DFT results

- a-SiO2 (4.1 OH/nm²), reaction O-H* + SiH3(NsBu2) → O-SiH3* + HNsBu2 (first ligand exchange; NsBu2 = di-sec-butylamido), slab area 1.45 nm² per cell: r²SCAN+rVV10 (remark: one patch of a glass that a learned potential made) length of the new Si-O bond in the product 1.66 Å